Formula	Space group	Method	ΔEf [eV per atom]
strontium cobalt oxide SrCoO2	I-42d, #122	r2SCAN	-1.98